Q: What does HSE06 hybrid DFT give for a (100) slab of Ca₂In₃ (space group Fdd2) (8.1 Å film)?
A: The theoretical bandgap energy is 0.00 eV.

Task: estimate the r2SCAN+rVV10 result for a neutral missing vanadium atom (site 2 of 2) in V₅RuSi₂ (space group P4̄m2) (32-atom cell, from the pure elements).
Answer: defect formation energy 3.23 eV

Task: estimate the r2SCAN+D3(BJ)-ATM result for a (110) slab of Sc₃GaO (space group Cmcm) (9.5 Å film).
Answer: theoretical bandgap energy 0.00 eV

Task: estimate the DFT (PBEsol) result for a film, in (010) orientation, of Cu₂SiS₃ (about 11 Å thick (on the ordered crystal's own axes), with O for the outermost S).
Answer: theoretical lowest direct bandgap 0.328 eV

Experiment gives TaNO (P21/c) a band gap of 2.4 eV (powder, metal-loaded photocatalyst).
Q: What does evGW0@PBEsol give for beta-TaNO?
A: The theoretical largest energy gap near the Fermi level is 2.848 eV and the theoretical E_gap (HOMO-LUMO) is 2.848 eV.

Q: What does PBEsol+DMFT give for W₂FeB₂ (space group P4/mbm)?
A: The maximum long-time d-shell magnetic moment in the paramagnetic phase is 1.451 μB and the maximum equal-time d-shell moment is 2.104 μB.

Q: What does HSE06 hybrid DFT give for a (110) slab of YInBi₂ (space group P4/mmm) (5.9 Å film) (remark: doubtful: it includes the strain energy of another functional's geometry)?
A: The surface formation energy is 0.41 J m⁻².

Q: What does r2SCAN meta-GGA give for a (010) slab of TiTa₂Mo (space group Immm) (9.2 Å film)?
A: The average distance from each atom to its closest neighbor is 2.671 Å, the z_max − z_min of the slab's atomic positions is 6.777 Å and the shortest nearest-neighbor distance is 2.621 Å.